First-principles data

* orthorhombic K$_3$AlP$_2$ (space group #72), +0.8% biaxial strain in the (001) plane: DFT (PBEsol) computed band gap E$_g$ 0.86 eV
* hexagonal Na$_3$Sr$_3$AsSb$_2$ (space group #189), at 4.5 GPa: DSH computed lowest direct bandgap 1.947 eV